DFT results

We ran transition-state theory on RPBE-D3(0) on r2SCAN+rVV10 geometries on one Br atom on free-standing monolayer h-BN with a vacancy cluster of one B and its three nearest neighbours (remark: not checked against measurements; bonds of the sheet break open; rough, by a factor of ten or more; no tunnelling) and found that its log10 of the rate of crossing the barrier through the sheet in s⁻¹ (from where it lands, 25 °C) is -19.9 and its log10 of the rate of crossing the barrier through the sheet in s⁻¹ (from where it lands, 400 °C) is -2.3.
When C/1H-WSe2 (one C atom, free-standing monolayer, one top-side V_Se) is calculated with transition-state theory on rev-vdW-DF2 on r2SCAN+rVV10 geometries (remark: not checked against measurements; bonds of the sheet break open; only between two bound sites, not for getting free; rough, by a factor of ten or more; no tunnelling), the log10 of the rate of crossing the barrier through the sheet in s⁻¹ (from where it lands from above, 25 °C) is -69.7 and the log10 of the rate of crossing the barrier through the sheet in s⁻¹ (from where it lands from above, 400 °C) is -23.6.